Simulation summary

## PtS(101) [P42/mmc] deposited on CdCl2(0001) [R-3m]
r2SCAN+rVV10 with HSE06 band edges results
valence-band offset (film minus the substrate): 2.73 eV
conduction-band offset (film minus the substrate): -0.561 eV

## MoSi2 on CdS(10-10)
r2SCAN with HSE06 band edges results
remark: this method failed a lab check: a barrier's change between two contacts on one III–V crystal; this method failed a lab check: a barrier's change between two nitrides or other such compounds on Si or Ge
n-type Schottky barrier height: 0.195 eV
p-type Schottky barrier height: 1.97 eV

## CaZn2P2 in P-3m1
r2SCAN for the defects, against the other code's G0W0 band edges results
p-type limit of E_F − E_V(G0W0): -0.45 eV
n-type doping limit below the G0W0 CBM: 0.04 eV

## NiSi on Si(001), with segregated Zr
r2SCAN with HSE06 band edges results
remark: this method failed a lab check: a barrier's change on adding atoms
n-type Schottky barrier height: 0.337 eV
p-type Schottky barrier height: 0.782 eV

## CaSnO3(01-12) [R-3] deposited on CuInS2(101) [I-42d]
r2SCAN+rVV10 with HSE06 band edges results
valence-band offset (film minus the substrate): -2.61 eV
conduction-band offset (film minus the substrate): 1.00 eV

## Si0.21875Ge0.78125/Si on Si0.21875Ge0.78125(001)
HSE06+SOC results
conduction-band offset (second layer minus the first layer): -0.737 eV
valence-band offset (first layer minus the second layer): 0.414 eV
calculated energy gap of the first layer: 0.933 eV
calculated energy gap of the second layer: 0.610 eV

## Cmme Pb2OClF(001) on I-42d CuGaSe2(101)
r2SCAN+rVV10 with HSE06 band edges results
valence-band offset (film minus the substrate): -1.75 eV
conduction-band offset (film minus the substrate): 0.219 eV

## ZrGa in I41/amd
DFT (r2SCAN) results
formation energy from the elements: -0.72 eV per atom

## Lu2WO6(100) [P2/c] covered by ZnO(11-20) [P63mc]
r2SCAN+rVV10 results
work of separation per unit area: 1.47 J m⁻²
minimum interfacial distance: 2.03 Å
interface dipole potential step ΔV: 1.16 eV

## WTeSe on PtS2
HSE06 with r2SCAN's spin-orbit shift results
calculated energy gap of the bottom layer: 2.62 eV
calculated energy gap of the top layer: 1.49 eV

## GeS(001) [Pnma] covered by ZrCoBi(110) [F-43m]
r2SCAN+rVV10 results
work of separation per unit area: 1.01 J m⁻²
minimum interfacial distance: 2.16 Å
interface dipole potential step ΔV: -0.325 eV

## NiB(111) [Cmcm] covered by Pt(111) [Fm-3m]
r2SCAN+rVV10 results
work of separation per unit area: 4.20 J m⁻²
minimum interfacial distance: 2.02 Å
Φ(film) − Φ(substrate): 0.474 eV

## CaO(100) [Fm-3m] covered by SnO2(100) [P42/mnm]
r2SCAN+rVV10 results
work of separation per unit area: 0.524 J m⁻²
minimum interfacial distance: 2.60 Å
interface dipole potential step ΔV: 1.56 eV

## GeF2(101) [P212121] covered by BN(0001) [P63/mmc]
r2SCAN+rVV10 results
work of separation per unit area: 0.220 J m⁻²
minimum interfacial distance: 3.20 Å
interface dipole potential step ΔV: -0.119 eV

## AgInTe2(110) [I-42d] covered by Pa(101) [I4/mmm]
r2SCAN+rVV10 results
remark: this method failed a lab check: work of separation
work of separation per unit area: 1.75 J m⁻²

## Ag(111) bonded to Si-ended Ti3SiC2(0001)
r2SCAN+rVV10 results
interface separation energy: 2.24 J m⁻²
work of adhesion (limited to the metal's work of cohesion): 2.24 J m⁻²
equilibrium wetting angle θ_eq: 36.0 °
interfacial distance: 2.16 Å

## LaOBr(001) [P4/nmm] covered by LaPd3(100) [Pm-3m]
r2SCAN+rVV10 results
minimum interfacial distance: 2.73 Å
interface dipole potential step ΔV: 0.682 eV

## MgCu2(100) [Fd-3m] covered by Ti2AlN(0001) [P63/mmc], fit 2
r2SCAN+rVV10 results
work of separation per unit area: 3.70 J m⁻²
minimum interfacial distance: 2.52 Å
Φ(film) − Φ(substrate): 0.666 eV

## Fm-3m CaF2(111) on Pnma YF3(101)
r2SCAN+rVV10 results
work of separation per unit area: 0.874 J m⁻²
minimum interfacial distance: 2.21 Å
interface dipole potential step ΔV: -0.595 eV

## BaZrO3(100) [Pm-3m] covered by BaMgF4(010) [Cmc21], fit 2
r2SCAN+rVV10 results
work of separation per unit area: 0.882 J m⁻²
minimum interfacial distance: 2.24 Å
interface dipole potential step ΔV: 0.299 eV

## ScNiSb(110) [F-43m] deposited on GeS(100) [Pnma], fit 2
r2SCAN+rVV10 with HSE06 band edges results
valence-band offset (film minus the substrate): 0.985 eV
conduction-band offset (film minus the substrate): -0.343 eV

## P4/nmm HfSiS(001) on P42/mnm ZnF2(100)
r2SCAN+rVV10 results
remark: this method failed a lab check: work of separation
work of separation per unit area: 0.661 J m⁻²

## ScAl3(111) [Pm-3m] covered by Al(111) [Fm-3m]
r2SCAN+rVV10 results
work of separation per unit area: 1.99 J m⁻²
minimum interfacial distance: 2.65 Å
Φ(film) − Φ(substrate): -0.332 eV

## Nb3Sn(110) [Pm-3n] covered by IrO2(100) [P42/mnm]
r2SCAN+rVV10 results
work of separation per unit area: 6.64 J m⁻²
minimum interfacial distance: 1.96 Å
Φ(film) − Φ(substrate): 2.31 eV